First-principles data

Q: What does r²SCAN+rVV10 with HSE06 band edges give for a Br(S) center in AuAsS [Pca2_1]?
A: The zero phonon line (hole capture at charge 0) is 0.56 eV, the relaxation energy (hole capture at charge 0) is 0.39 eV, the mean phonon energy (hole capture at charge 0) is 12 meV, the lower bound on the Huang Rhys factor (hole capture at charge 0) is 33.7 and the classical barrier to nonradiative capture (hole capture at charge 0) is 0.02 eV.